DFT results

r²SCAN predicts that Zr2Si2SbSe (space group P4/nmm, No. 129) has a shear modulus of 85 GPa and a Young's modulus of 205 GPa.